Relaxed structures from a DFT study of CH2C(O)CHCO adsorbed on Pt(111)

They can include metastable forms and reference structures, such as a clean host or a free molecule. Learned potentials proposed many of the starting structures, and made any amorphous part.

A slab (C4H3O2Pt76), relaxed in rev-vdW-DF2 with the first 38 atoms held:
85
Lattice="12.1874 0 0 -6.0937 10.5546 0 0 0 22.5" pbc="T T F"
Pt 0 0 6
Pt 4.811 0.555 6
Pt 9.622 1.111 6
Pt 2.245 1.667 6
Pt 7.056 2.222 6
Pt -0.321 2.777 6
Pt 4.49 3.333 6
Pt 9.301 3.889 6
Pt 1.924 4.444 6
Pt 6.735 5 6
Pt -0.641 5.555 6
Pt 4.169 6.111 6
Pt -3.207 6.666 6
Pt 1.604 7.222 6
Pt 6.414 7.777 6
Pt -0.962 8.333 6
Pt 3.849 8.888 6
Pt -3.528 9.444 6
Pt 1.283 9.999 6
Pt 3.207 0.37 8.283
Pt 8.018 0.926 8.283
Pt 0.641 1.481 8.283
Pt 5.452 2.037 8.283
Pt 10.263 2.592 8.283
Pt 2.886 3.148 8.283
Pt 7.697 3.703 8.283
Pt 0.321 4.259 8.283
Pt 5.132 4.814 8.283
Pt -2.245 5.37 8.283
Pt 2.566 5.925 8.283
Pt 7.377 6.481 8.283
Pt 0 7.036 8.283
Pt 4.811 7.592 8.283
Pt -2.566 8.147 8.283
Pt 2.245 8.703 8.283
Pt -5.132 9.258 8.283
Pt -0.321 9.814 8.283
Pt 4.49 10.369 8.283
Pt 1.606 0.18 10.533
Pt 6.421 0.729 10.534
Pt 3.849 1.845 10.534
Pt 8.672 2.402 10.534
Pt 6.106 3.514 10.526
Pt 3.526 4.624 10.543
Pt 8.352 5.181 10.533
Pt 5.781 6.299 10.521
Pt -4.158 7.957 10.529
Pt 5.455 9.082 10.537
Pt -1.917 9.616 10.526
Pt 2.898 10.189 10.537
Pt 11.249 1.325 10.582
Pt 1.276 2.966 10.589
Pt -1.262 4.062 10.567
Pt 0.973 5.74 10.589
Pt -1.58 6.823 10.568
Pt 3.192 7.407 10.575
Pt 0.657 8.499 10.571
Pt 0.017 0.011 12.841
Pt 4.835 0.55 12.832
Pt 9.633 1.11 12.836
Pt 2.278 1.621 12.83
Pt 7.077 2.22 12.827
Pt 4.564 3.303 12.817
Pt 9.271 3.89 12.815
Pt 2.051 4.381 12.836
Pt 6.752 5.008 12.828
Pt 4.234 6.133 12.806
Pt -3.225 6.689 12.832
Pt 6.43 7.79 12.829
Pt -0.976 8.368 12.821
Pt 3.875 8.908 12.831
Pt -3.522 9.445 12.83
Pt 1.296 10.019 12.836
Pt -0.686 5.575 12.895
Pt -0.325 2.783 13.045
Pt 1.609 7.259 12.976
C -0.474 3.508 14.924
C -0.34 5.022 14.895
O 2.004 4.603 14.972
C 1.064 5.483 15.003
C 1.397 6.91 15.063
H 0.6 7.561 15.439
H -1.068 5.527 15.546
H 2.376 7.1 15.518
O -0.7 2.82 15.876

A slab (C4H3O2Pt76), relaxed in rev-vdW-DF2 with the first 38 atoms held:
85
Lattice="12.1874 0 0 -6.0937 10.5546 0 0 0 22.5" pbc="T T F"
Pt 0 0 6
Pt 4.811 0.555 6
Pt 9.622 1.111 6
Pt 2.245 1.667 6
Pt 7.056 2.222 6
Pt -0.321 2.777 6
Pt 4.49 3.333 6
Pt 9.301 3.889 6
Pt 1.924 4.444 6
Pt 6.735 5 6
Pt -0.641 5.555 6
Pt 4.169 6.111 6
Pt -3.207 6.666 6
Pt 1.604 7.222 6
Pt 6.414 7.777 6
Pt -0.962 8.333 6
Pt 3.849 8.888 6
Pt -3.528 9.444 6
Pt 1.283 9.999 6
Pt 3.207 0.37 8.283
Pt 8.018 0.926 8.283
Pt 0.641 1.481 8.283
Pt 5.452 2.037 8.283
Pt 10.263 2.592 8.283
Pt 2.886 3.148 8.283
Pt 7.697 3.703 8.283
Pt 0.321 4.259 8.283
Pt 5.132 4.814 8.283
Pt -2.245 5.37 8.283
Pt 2.566 5.925 8.283
Pt 7.377 6.481 8.283
Pt 0 7.036 8.283
Pt 4.811 7.592 8.283
Pt -2.566 8.147 8.283
Pt 2.245 8.703 8.283
Pt -5.132 9.258 8.283
Pt -0.321 9.814 8.283
Pt 4.49 10.369 8.283
Pt 1.598 0.189 10.535
Pt 6.41 0.745 10.531
Pt 3.825 1.859 10.536
Pt 8.664 2.423 10.547
Pt 6.085 3.517 10.531
Pt 3.512 4.632 10.529
Pt 5.777 6.297 10.533
Pt 3.216 7.411 10.526
Pt 0.649 8.523 10.528
Pt 5.468 9.081 10.529
Pt -1.933 9.635 10.525
Pt 2.898 10.196 10.524
Pt 11.235 1.326 10.57
Pt 1.246 2.969 10.588
Pt -1.271 4.088 10.593
Pt 8.352 5.175 10.574
Pt 0.945 5.745 10.57
Pt -1.601 6.841 10.572
Pt -4.145 7.932 10.588
Pt 0.007 0.001 12.836
Pt 4.806 0.589 12.827
Pt 9.607 1.081 12.82
Pt 2.241 1.687 12.848
Pt 7.03 2.225 12.826
Pt 4.485 3.347 12.828
Pt 1.97 4.452 12.838
Pt 6.701 5.005 12.815
Pt 4.177 6.13 12.833
Pt 1.66 7.271 12.819
Pt 6.39 7.799 12.838
Pt -0.951 8.416 12.79
Pt 3.862 8.908 12.823
Pt -3.531 9.493 12.834
Pt 1.288 10.025 12.825
Pt 9.279 3.834 12.87
Pt -0.537 5.641 12.936
Pt -3.251 6.712 12.907
Pt -0.32 2.777 13.039
C -2.243 3.954 14.849
C -1.067 2.999 14.907
C -1.889 5.404 14.947
O -2.855 6.279 14.947
C -0.516 5.83 15.068
H -0.376 6.874 15.361
H 9.126 3.664 15.526
H 0.216 5.133 15.486
O -0.636 2.424 15.865

A slab (C4H3O2Pt76), relaxed in rev-vdW-DF2 with the first 38 atoms held:
85
Lattice="12.1874 0 0 -6.0937 10.5546 0 0 0 22.5" pbc="T T F"
Pt 0 0 6
Pt 4.811 0.555 6
Pt 9.622 1.111 6
Pt 2.245 1.667 6
Pt 7.056 2.222 6
Pt -0.321 2.777 6
Pt 4.49 3.333 6
Pt 9.301 3.889 6
Pt 1.924 4.444 6
Pt 6.735 5 6
Pt -0.641 5.555 6
Pt 4.169 6.111 6
Pt -3.207 6.666 6
Pt 1.604 7.222 6
Pt 6.414 7.777 6
Pt -0.962 8.333 6
Pt 3.849 8.888 6
Pt -3.528 9.444 6
Pt 1.283 9.999 6
Pt 3.207 0.37 8.283
Pt 8.018 0.926 8.283
Pt 0.641 1.481 8.283
Pt 5.452 2.037 8.283
Pt 10.263 2.592 8.283
Pt 2.886 3.148 8.283
Pt 7.697 3.703 8.283
Pt 0.321 4.259 8.283
Pt 5.132 4.814 8.283
Pt -2.245 5.37 8.283
Pt 2.566 5.925 8.283
Pt 7.377 6.481 8.283
Pt 0 7.036 8.283
Pt 4.811 7.592 8.283
Pt -2.566 8.147 8.283
Pt 2.245 8.703 8.283
Pt -5.132 9.258 8.283
Pt -0.321 9.814 8.283
Pt 4.49 10.369 8.283
Pt 1.614 0.192 10.522
Pt 6.422 0.737 10.541
Pt 11.227 1.28 10.528
Pt 3.878 1.86 10.543
Pt 8.665 2.383 10.522
Pt 1.302 2.961 10.536
Pt -1.275 4.068 10.534
Pt 3.547 4.626 10.538
Pt 3.215 7.381 10.532
Pt -4.163 7.964 10.535
Pt 5.457 9.057 10.521
Pt 2.88 10.153 10.535
Pt 6.13 3.545 10.594
Pt 8.345 5.179 10.563
Pt 0.94 5.726 10.595
Pt 5.802 6.265 10.586
Pt -1.604 6.85 10.566
Pt 0.617 8.5 10.587
Pt -1.903 9.618 10.57
Pt 0.014 0 12.829
Pt 4.839 0.569 12.842
Pt 9.645 1.074 12.829
Pt 2.28 1.673 12.832
Pt 7.076 2.195 12.839
Pt -0.276 2.729 12.806
Pt 9.338 3.801 12.778
Pt 2.016 4.419 12.842
Pt -3.241 6.748 12.812
Pt 1.657 7.226 12.836
Pt 6.38 7.818 12.817
Pt 3.863 8.877 12.83
Pt -3.531 9.51 12.807
Pt 1.307 9.988 12.843
Pt 4.546 3.345 12.856
Pt -0.537 5.485 12.877
Pt 4.216 6.099 12.856
Pt -0.947 8.33 12.998
Pt 6.825 4.99 13.119
O -1.398 5.404 14.844
C 7.76 5.21 14.926
C -3.572 6.456 14.878
C -2.105 6.492 14.915
C -1.404 7.805 14.997
H -4.095 7.318 15.313
H -2.018 8.612 15.417
H -0.433 7.705 15.499
O 7.57 4.475 15.852
